compound & system & method & remark & quadrupole coupling C_Q of ¹⁷O [MHz] & field-gradient asymmetry η \\
\hline
amorphous InGaZnO₄ generated with a cooling rate of 270 K/ps & O atom (bonded to 2 In and 2 Zn; 3.20 Å from the defect) at interstitial H (charge -1; as a hydroxyl; nearest metals Zn at 2.5 Å, Ga at 2.6 Å, Zn at 2.6 Å, Ga at 2.8 Å and In at 2.8 Å) & DFT (r2SCAN) & such values missed their lab check; a learned potential made the glass; it may ionize in a larger cell; metals trap two of the electrons, and in HSE06 such forms are almost never as stable as charge +1; the sign means little, as η is near 1 & -2.09 & 0.93 \\